Computed values

compound, functional, remark, result
Sr3P2O8(0001) on trigonal La2O3(0001), r2SCAN+rVV10 with HSE06 band edges, -, valence band offset E_v(Sr3P2O8) − E_v(La2O3) -0.86 eV; conduction band offset E_c(Sr3P2O8) − E_c(La2O3) 1.40 eV
"largely disordered LaNb deposited on ZrO2, with 7 O/nm² at the interface", r2SCAN meta-GGA, a learned potential made the glass; this method failed its lab check, effective work function 3.437 eV
ScIn3 on Si(111), r2SCAN meta-GGA, -, interfacial energy 0.52 J/m2
"Ni2Si/Si(110), with interfacial N", r2SCAN with HSE06 band edges, this method failed its lab check, Φ_Bn 0.56 eV; Φ_Bp 0.56 eV
CoAl(110) coating on HfO2(111) (baddeleyite type), r2SCAN+rVV10, this method failed a lab check: a work of adhesion's change between two substrates, "work of interfacial separation per unit area 1.40 J/m2; min(W_sep, 2γ_metal) 1.40 J/m2; equilibrium wetting angle θ_eq 118 deg"
V(111) on InSe(0001) [P-6m2], r2SCAN+rVV10, -, minimum distance across the interface d_min 2.44 Å; interface dipole -1.56 eV
Ta(110) coating on C(110) (diamond type), r2SCAN+rVV10, -, interfacial spacing d 1.85 Å
P42/mnm SnO2(110) on Fm-3m BaSe(100), r2SCAN+rVV10, -, interface separation energy 0.78 J/m2; minimum distance across the interface d_min 2.95 Å; interface dipole 1.40 eV